Ag2SrSiS3Se (space group P1) by PBEsol → mean electron effective mass 0.24 electron masses